1. clean (0001) face of AlN in the (2×2) aluminum-adatom phase, reaction NH3(g) → NH2* + H* (dissociative adsorption; NH2 goes to the Al rest atom and H to the Al adatom) at an adatom and the nearest rest atom (bare Al and bare Al), 1.00 nm² cell: r2SCAN+rVV10 N-Al distance at the transition state (a bond that the reaction forms) 1.86 Å, H-Al distance at the transition state (a bond that the reaction forms) 1.92 Å, N-H distance at the transition state (a bond that the reaction breaks) 1.57 Å, lower bound on the transition state's imaginary frequency 1161 cm-1